First-principles data

- the aqueous cleavage of the Si-O bond of SiF3-OH by H2PO4⁻, 3 further explicit waters, etchant at 1 mol/L, associative path: ωB97M-V/SMD//B3LYP-D4 (remark: this method missed its lab check; in ωB97M-V/SMD it lies below a neighboring minimum, so is no barrier from that side) Gibbs energy of the second transition state relative to the separated reactants (H transfer, 25 °C) 7.1 kJ/mol
- free-standing ZrO$_{2}$ slab (parent phase: polar orthorhombic Pca21, orientation: (001), cation layers: 6), polar axis ∥ c, NH$_{3}$ coverage of 1 per 27 Å² cell on each face, face signs from as-cut P: one-shot HSE06 on r2SCAN+rVV10 orbitals and geometries (remark: not checked against measurements; the film left that phase as it relaxed, and what it became depends on the search; rough, as the bare film leaves this phase) energy change from the bare film (per NH3 taken up, negative if favorable) -0.847 eV